compound; symmetry; theory; remark; maximum zone-center phonon frequency (no LO-TO splitting) [cm^-1]
Ca2OS; R-3m; PBEsol; without LO-TO splitting; 351